[RPBE//rev-vdW-DF2] the reaction CH3CCHCCH2* → CH3CCH* + CH2C* on Al/Rh-terminated RhAl(110) (remark: not checked against measurements): Δ_rE for separately adsorbed species = 0.04 eV
[optB88-vdW//rev-vdW-DF2] elementary step H₂(ads) + Br(ads) → HBr(ads) + H(ads) on Mo(110) (remark: not checked against measurements): Δ_rE for separately adsorbed species = 1.57 eV